Computed values

Calculations on the aqueous conversion of [Hf(C7H5O2)(OH)3(H2O)2] (distorted pentagonal bipyramidal, singlet, ligand bound by 2 carboxyl O) to [Hf(C7H5O2)(OH)3(H2O)] (octahedral, singlet, ligand bound by 2 carboxyl O) (balanced by liquid water; ligand, in any protonation state: benzoate) with ωB97M-V/SMD//B3LYP-D4 with no outer waters (remark: not checked against measurements) yield a ΔG⦵ at 25 °C of -5.6 kJ/mol. With PBE0-D3(BJ)/SMD//B3LYP-D4 with no outer waters, we obtain for the aqueous conversion of [Cd(C3H4N2)2(H2O)4]²⁺ (octahedral, singlet, ligand bound by 2 ring N, protonated at ring N ×2) to [Cd(C3H4N2)2(H2O)3]²⁺ (trigonal bipyramidal, singlet, ligand bound by 2 ring N, protonated at ring N ×2) (balanced by liquid water; ligand, in any protonation state: imidazole) (remark: not checked against measurements) a ΔG⦵ at 25 °C of 2.4 kJ/mol. Calculations on the aqueous conversion of [Co(C2HO4)(H2O)5]²⁺ (octahedral, singlet, ligand bound by 1 carboxyl O, protonated at carboxyl O) to [Co(C2H2O4)(OH)(H2O)3]²⁺ (octahedral, quintet, ligand bound by 2 carboxyl O, protonated at carboxyl O ×2) (balanced by liquid water; ligand, in any protonation state: oxalate) with PBE0-D3(BJ)/SMD//B3LYP-D4 with no outer waters (remark: not checked against measurements) yield a ΔG⦵ at 25 °C of 16.7 kJ/mol. With PBE0-D3(BJ)/SMD//B3LYP-D4 with no outer waters, we obtain for the aqueous conversion of [Cd(C2O4)(OH)(H2O)2]⁻ (distorted trigonal bipyramidal, singlet, ligand bound by 2 carboxyl O) to [Cd(C2O4)(OH)(H2O)]⁻ (tetrahedral, singlet, ligand bound by 2 carboxyl O) (balanced by liquid water; ligand, in any protonation state: oxalate) (remark: not checked against measurements) a ΔG⦵ at 25 °C of -1.2 kJ/mol. Calculations on the aqueous conversion of [NbO(C2H3O2)(C2H4O2)(OH)2(H2O)] (distorted octahedral, singlet, ligand bound by 2 carboxyl O, protonated at carboxyl O) to [Nb(C2H3O2)2(OH)3] (pentagonal bipyramidal, singlet, ligand bound by 4 carboxyl O) (balanced by liquid water; ligand, in any protonation state: acetate) with LC-ωPBE-D3(BJ)/SMD//B3LYP-D4 with no outer waters (remark: not checked against measurements) yield a ΔG⦵ at 25 °C of 2.1 kJ/mol. Calculations on the aqueous conversion of [Cr(C2HO4)(H2O)4]²⁺ (octahedral, quartet, ligand bound by 2 carboxyl O, protonated at carboxyl O) to [Cr(C2HO4)(H2O)5]²⁺ (octahedral, quartet, ligand bound by 1 carboxyl O, protonated at carboxyl O) (balanced by liquid water; ligand, in any protonation state: oxalate) with LC-ωPBE-D3(BJ)/SMD//B3LYP-D4 with no outer waters (remark: not checked against measurements) yield a ΔG⦵ at 25 °C of 0.1 kJ/mol. Calculations on the aqueous conversion of [Y(C3H2O4)2(H2O)5]⁻ (square antiprismatic, singlet, ligand bound by 3 carboxyl O) to [Y(C3H2O4)2(H2O)4]⁻ (dodecahedral, singlet, ligand bound by 4 carboxyl O) (balanced by liquid water; ligand, in any protonation state: malonate) with r2SCAN-D4/SMD//B3LYP-D4 with no outer waters (remark: not checked against measurements) yield a ΔG⦵ at 25 °C of -0.1 kJ/mol. With PBE0-D3(BJ)/SMD//B3LYP-D4 with no outer waters, we obtain for the aqueous conversion of [Cu(C4H2O4)(H2O)2]⁻ (T-shaped, singlet, ligand bound by 1 carboxyl O) to [Cu(C4H2O4)(H2O)]⁻ (T-shaped, singlet, ligand bound by 2 carboxyl O) (balanced by liquid water; ligand, in any protonation state: maleate) (remark: not checked against measurements) a ΔG⦵ at 25 °C of -5.8 kJ/mol. With LC-ωPBE-D3(BJ)/SMD//B3LYP-D4 with no outer waters, we obtain for the aqueous conversion of [Ge(C4H4O6)(H2O)] (distorted trigonal pyramidal, singlet, ligand bound by 1 alcohol O and 1 carboxyl O, protonated at alcohol O and carboxyl O) to [Ge(C4H5O6)(OH)(H2O)] (seesaw, singlet, ligand bound by 1 alcohol OH and 1 carboxyl O, protonated at alcohol O, carboxyl O and coordinated alcohol O) (balanced by liquid water; ligand, in any protonation state: L-tartrate) (remark: not checked against measurements) a ΔG⦵ at 25 °C of 30.8 kJ/mol. Calculations on the aqueous conversion of [Co(NH2OH)3(H2O)3]²⁺ (octahedral, quartet, ligand bound by 1 O on N and 2 amine N, protonated at O on N ×2 and amine N) to [Co(NH2OH)3(H2O)3]²⁺ (octahedral, doublet, ligand bound by 3 amine N, protonated at O on N ×3) (ligand, in any protonation state: hydroxylamine) with PBE0-D3(BJ)/SMD//B3LYP-D4 with no outer waters (remark: not checked against measurements) yield a ΔG⦵ at 25 °C of 49.3 kJ/mol. With r2SCAN-D4/SMD//B3LYP-D4 with no outer waters, we obtain for the aqueous conversion of [Cu(C6H15NO3)(H2O)]²⁺ (trigonal bipyramidal, doublet, ligand bound by 3 alcohol OH and 1 amine N, protonated at coordinated alcohol O ×3) to [Cu(C6H15NO3)(H2O)3]²⁺ (octahedral, doublet, ligand bound by 2 alcohol OH and 1 amine N, protonated at alcohol O and coordinated alcohol O ×2) (balanced by liquid water; ligand, in any protonation state: triethanolamine) (remark: not checked against measurements; a structure keeps a stray imaginary mode) a ΔG⦵ at 25 °C of 16.7 kJ/mol. With ωB97M-V/SMD//B3LYP-D4 with no outer waters, we obtain for the aqueous conversion of [Sn(H3SiO4)(OH)4(H2O)]⁻ (octahedral, singlet, ligand bound by 1 O, protonated at O ×3) to [Sn(H3SiO4)(OH)4]⁻ (trigonal bipyramidal, singlet, ligand bound by 1 O, protonated at O ×3) (balanced by liquid water; ligand, in any protonation state: silicate) (remark: not checked against measurements) a ΔG⦵ at 25 °C of 5.3 kJ/mol.